Simulation summary

- AgHg2InTe4 (I-42m, No. 121): mBEEF theoretical HOMO-LUMO energy gap ΔEHL 0.000 eV
- Cu2ZrF8 (101) (I422, No. 97), 14.1 Å film: HSE06 average nearest-neighbour interatomic distance 1.893 Å, film thickness measured between the outermost atomic centers 13.16 Å, minimum distance between any two atoms 1.825 Å